Calculated properties

[DFT-r2SCAN] a-In–Ga–Zn–O with cation ratio In:Ga:Zn = 5:1:6, In atom (with a share of the trapped electrons; neighbours O at 2.15, 2.18 and 2.18 Å; nearest metal In at 3.07 Å; 2.86 Å from the defect) at interstitial H (charge -1; as a hydroxyl; nearest metals Zn at 2.4 Å, Zn at 2.5 Å, In at 2.5 Å, Zn at 2.5 Å and In at 2.9 Å) (remark: a learned potential made the glass; metals trap two of the electrons, and in HSE06 such forms are almost never as stable as charge +1; includes a lasting rearrangement of the glass): gain of s electrons in the atom's sphere (relative to the same atom without the defect) = 0.16
[DFT-r2SCAN] InGaZnO4 in the amorphous state, In atom (with a share of the trapped electrons; neighbours O at 2.18, 2.32 and 2.46 Å; nearest metal Zn at 3.08 Å; 2.35 Å from the defect) at an O vacancy holding two H (charge 0; as one H on metal and a hydroxyl; the missing O was bonded to 3 In; nearest metals In at 2.0 Å, In at 2.1 Å, In at 2.3 Å, Zn at 3.0 Å and Zn at 3.2 Å) (remark: a learned potential made the glass; it may ionize in a larger cell; includes a lasting rearrangement of the glass): gain of s electrons in the atom's sphere (relative to the same atom without the defect) = 0.39
[DFT-r2SCAN] amorphous indium zinc oxide with an atomic In:Zn ratio of 1:1, In atom (with a share of the trapped electrons; neighbours O at 2.08, 2.15, 2.26 and 2.31 Å; nearest metal In at 2.87 Å; 2.76 Å from the defect) at interstitial H (charge -1; as a hydroxyl; nearest metals Zn at 2.5 Å, Zn at 2.6 Å, Zn at 2.7 Å, In at 2.8 Å and Zn at 3.0 Å) (remark: a learned potential made the glass; it may ionize in a larger cell; metals trap two of the electrons, and in HSE06 such forms are almost never as stable as charge +1; includes a lasting rearrangement of the glass): gain of s electrons in the atom's sphere (relative to the same atom without the defect) = 0.13
[DFT-r2SCAN] a-In–Ga–Zn–O with cation ratio In:Ga:Zn = 1:1:2, In atom (with a share of the trapped electrons; neighbours O at 2.13, 2.15, 2.19 and 2.31 Å; nearest metal Zn at 2.72 Å; 4.12 Å from the defect) at interstitial H (charge -1; as a hydroxyl; nearest metals Zn at 2.5 Å, In at 2.6 Å, Zn at 2.6 Å, Zn at 2.9 Å and Zn at 3.0 Å) (remark: a learned potential made the glass; it may ionize in a larger cell; metals trap two of the electrons, and in HSE06 such forms are almost never as stable as charge +1; includes a lasting rearrangement of the glass): gain of s electrons in the atom's sphere (relative to the same atom without the defect) = 0.15
[DFT-r2SCAN] a-In–Ga–Zn–O with cation ratio In:Ga:Zn = 1:3:2, Ga atom (with a share of the trapped electrons; neighbours O at 1.85, 1.89 and 1.92 Å; nearest metal Ga at 2.51 Å; 1.54 Å from the defect) at an O vacancy (charge 0; the missing O was bonded to 1 In and 2 Ga; nearest metals Ga at 1.5 Å, Ga at 1.6 Å, In at 2.7 Å, Zn at 3.3 Å and In at 3.5 Å) (remark: a learned potential made the glass): gain of s electrons in the atom's sphere (relative to the same atom without the defect) = 0.08
[DFT-r2SCAN] a-In–Ga–Zn–O with cation ratio In:Ga:Zn = 10:1:1, In atom (with a share of the trapped electrons; neighbours O at 2.05, 2.10, 2.16 and 2.28 Å; nearest metal In at 2.77 Å; 5.5 Å from the defect) at interstitial H (charge -1; as a hydroxyl; nearest metals In at 2.5 Å, In at 2.6 Å, In at 2.8 Å, In at 2.8 Å and Zn at 3.4 Å) (remark: a learned potential made the glass; it may ionize in a larger cell; metals trap two of the electrons, and in HSE06 such forms are almost never as stable as charge +1): gain of s electrons in the atom's sphere (relative to the same atom without the defect) = 0.08
[DFT-r2SCAN] amorphous indium zinc oxide with an atomic In:Zn ratio of 1:3, In atom (with a share of the trapped electrons; neighbours O at 2.12, 2.14, 2.23 and 2.27 Å; nearest metal Zn at 2.65 Å; 2.04 Å from the defect) at an O vacancy holding one H (charge -1; as H on metal; the missing O was bonded to 1 In and 3 Zn; nearest metals Zn at 1.5 Å, Zn at 1.8 Å, In at 2.0 Å, Zn at 2.5 Å and Zn at 3.1 Å) (remark: a learned potential made the glass; it may ionize in a larger cell; metals trap two of the electrons, and in HSE06 such forms are almost never as stable as charge +1): gain of s electrons in the atom's sphere (relative to the same atom without the defect) = 0.08
[DFT-r2SCAN] a-In–Ga–Zn–O with cation ratio In:Ga:Zn = 1:3:6, Ga atom (with a share of the trapped electrons; neighbours O at 1.89, 1.92 and 1.97 Å; nearest metal Ga at 2.41 Å; 1.69 Å from the defect) at an O vacancy holding one H (charge -1; as H on metal; the missing O was bonded to 1 In, 2 Ga and 1 Zn; nearest metals Ga at 1.7 Å, Ga at 1.7 Å, Zn at 1.9 Å, In at 2.6 Å and Ga at 3.2 Å) (remark: a learned potential made the glass; metals trap two of the electrons, and in HSE06 such forms are almost never as stable as charge +1): gain of s electrons in the atom's sphere (relative to the same atom without the defect) = 0.12
[DFT-r2SCAN] amorphous In-Ga-Zn oxide (In:Ga:Zn = 2:1:1), Ga atom (with a share of the trapped electrons; neighbours O at 1.82, 1.85 and 1.89 Å; nearest metal In at 2.89 Å; 1.63 Å from the defect) at an O vacancy (charge 0; the missing O was bonded to 2 In and 1 Ga; nearest metals Ga at 1.6 Å, In at 1.7 Å, In at 2.2 Å, Zn at 3.8 Å and In at 3.9 Å) (remark: a learned potential made the glass): gain of s electrons in the atom's sphere (relative to the same atom without the defect) = 0.05
[DFT-r2SCAN] Ga2O3 in the amorphous state, Ga atom (with a share of the trapped electrons; neighbours O at 1.91, 2.03, 2.05 and 2.11 Å; nearest metal Ga at 2.41 Å; 4.09 Å from the defect) at interstitial H (charge -1; as a hydroxyl; nearest metals Ga at 2.5 Å, Ga at 2.6 Å, Ga at 2.6 Å, Ga at 2.7 Å and Ga at 3.0 Å) (remark: a learned potential made the glass; metals trap two of the electrons, and in HSE06 such forms are almost never as stable as charge +1): gain of s electrons in the atom's sphere (relative to the same atom without the defect) = 0.12